Q: What does r2SCAN+U give for Na3Fe2(PO4)3 (space group C2/c)?
A: The Pugh ratio (K/G) is 1.92, the longitudinal sound velocity is 7.47 km/s, the S-wave velocity V_S is 4.15 km/s, the average speed of sound is 4.62 km/s, the Debye temperature T_D is 602 K and the minimal lattice thermal conductivity (k_min) is 1.7 W m-1 K-1.

Q: What does r2SCAN + spin-orbit coupling give for InP (indium monophosphide) (space group P42/mnm)?
A: The valence-band spin splitting Δ_v is 0.00 meV, the valence-band spin-splitting coefficient α is 0.00 eV Å, the conduction-band spin splitting Δ_c is 0.00 meV and the spin-splitting parameter α of the conduction band is 0.00 eV Å.

Q: What does r2SCAN meta-GGA give for GaCu3Ca2Ge4 (space group P-4m2)?
A: The elastic stiffness constant C11 is 132 GPa, the elastic stiffness constant C12 is 56.3 GPa, the elastic stiffness constant C13 is 54.9 GPa, the elastic stiffness constant C33 is 165 GPa, the elastic stiffness constant C44 is 42.3 GPa and the elastic stiffness constant C66 is 41.1 GPa.

Q: What does r2SCAN meta-GGA give for Pd6YAs4 (space group P-6m2)?
A: The ratio of absorption cross-section to particle volume for a small sphere suspended in water at wavelengths of 400 to 700 nm is 19 μm²/μm³ and the ratio of absorption cross-section to particle volume for a small sphere suspended in water at wavelengths of 700 to 1350 nm is 6.2 μm²/μm³.

Task: estimate the r2SCAN meta-GGA result for La4AgAu3 (space group Pm).
Answer: energy width ΔE of the hyperbolic window 0.00 eV and average imaginary part of the interband relative permittivity (800–2500 nm) 43

Q: What does r2SCAN meta-GGA give for MgSrSi2P4 (space group I-4)?
A: The V_zz(Sr) is 5.88 ×10²¹ V/m², the (V_xx − V_yy)/V_zz at the Sr site is 0.00, the magnitude of the Sr quadrupole coupling constant is 43.4 MHz, the position of the highest-frequency peak in the strontium NQR spectrum is 7.23 MHz, the V_zz(Mg) is 2.46 ×10²¹ V/m² and the (V_xx − V_yy)/V_zz at the Mg site is 0.00.

Task: estimate the HSE06 hybrid DFT result for Hf3InF15 (space group R-3c).
Answer: calculated band-gap energy 8.55 eV

Task: estimate the r2SCAN meta-GGA result for Ga2CuRh4Y (space group P4/mmm).
Answer: closest Rh–Cu contact distance 2.59 Å, closest Rh–Ga contact distance 2.59 Å and closest Y–Rh contact distance 2.76 Å

Q: What does r2SCAN+rVV10 give for Th2NaK3Se6 (space group C2/m)?
A: The volume per atom is 30.7 Å³ per atom.

Task: estimate the r2SCAN meta-GGA result for Ag2Au4Zn5 (space group C2/m).
Answer: occupation n_4d per Ag atom 9.9, centroid of the occupied Ag 4d PDOS (E_F = 0) -4.93 eV, occupation n_5d per Au atom 9.8, centroid of the occupied Au 5d PDOS (E_F = 0) -4.90 eV, occupation n_3d per Zn atom 10 and centroid of the occupied Zn 3d PDOS (E_F = 0) -7.70 eV

Task: estimate the r2SCAN shifted to the HSE06 gap result for BaGeO3 (barium metagermanate) (space group P-62m).
Answer: absorption threshold for vertical transitions at α = 1 μm⁻¹ 5.48 eV, calculated onset–gap separation (E_onset − E_gap) 0.46 eV, absorption threshold for vertical transitions at α = 10 μm⁻¹ 6.15 eV, direct contribution to the absorption coefficient at 589 nm 0.00 per μm and photovoltaic efficiency limit of a 0.5 μm film from direct optical transitions 0.0 %

Q: What does r2SCAN meta-GGA give for the 99Ru Mössbauer parameters of RuMnLa (space group Imma)?
A: The Ru IS vs. Ru metal is -0.09 mm/s, the signed quadrupole coupling constant (QCC) of Ru is 1.18 mm/s, the V_zz(Ru) is 15.2 ×10²¹ V/m² and the (V_xx − V_yy)/V_zz at the Ru site is 0.27.

Q: What does r2SCAN shifted to the HSE06 gap give for SmAlO3 (space group Pnma)?
A: The long-wavelength index of refraction is 1.96, the high-frequency relative permittivity is 3.83, the n(589 nm) is 1.98, the long-wavelength Δn is 0.033, the birefringence (λ = 589 nm) is 0.035 and the Abbe no. is 55.

Q: What does r2SCAN+rVV10 give for C13H12AgN3O3 (space group P-1)?
A: The convex hull distance ΔE_hull is 218 meV per atom, the cohesive energy (E_coh) is 5.02 eV atom⁻¹ and the crystal density is 2.00 g/cm³.

Task: estimate the r2SCAN meta-GGA result for Ni4AuAl5 (space group P4/mmm).
Answer: ħω_p (intraband, unscreened) 6.66 eV, lowest bare plasma energy over all polarisations 5.88 eV, lowest volume plasmon energy E_p 17.59 eV, plasmonic figure of merit −ε′/ε″ at 633 nm 0.01, solar absorptivity of the opaque material 36 % and visible light transmittance of a 10 nm film 28 %

Task: estimate the r2SCAN shifted to the HSE06 gap result for Ag2Nb2P6O21 (space group P63/m).
Answer: refractive index perpendicular to the c axis at 589 nm 1.89 and refractive index at 589 nm for light polarized along c 1.81

Task: estimate the HSE06 hybrid DFT result for BaCo2(PO4)2·H2O (space group C2).
Answer: calculated minimum direct energy gap 5.00 eV

Task: estimate the r2SCAN meta-GGA result for Al5Ti2Zr (space group I4/mmm).
Answer: closest Ti–Al contact distance 2.74 Å and closest Zr–Al contact distance 2.83 Å

Task: estimate the r2SCAN meta-GGA result for the 193Ir Mössbauer parameters of Sn5IrSr (space group P4/mmm).
Answer: Ir IS vs. Ir metal -0.91 mm/s

Q: What does r2SCAN+U give for Mn2Na14O9 (space group P-3)?
A: The incompressibility is 58 GPa.

Q: What does r2SCAN meta-GGA give for In5Pd12Ce6 (space group P63/mcm)?
A: The formation energy is -0.80 eV atom⁻¹.

Task: estimate the r2SCAN+rVV10 result for SrCs2GeBr6 (space group Fm-3m).
Answer: convex hull distance ΔE_hull 47 meV per atom, cohesive energy (E_coh) 3.37 eV atom⁻¹ and crystal density 4.03 g/cm³

Q: What does r2SCAN meta-GGA give for YbSeO3Cl (space group Pnma)?
A: The closest Se–O contact distance is 1.67 Å, the closest Yb–O contact distance is 2.16 Å and the closest Yb–Cl contact distance is 2.67 Å.

Q: What does r2SCAN meta-GGA give for PuInBa2O6 (space group P-1)?
A: The total magnetic moment per atom is 0.30 Bohr magnetons per atom.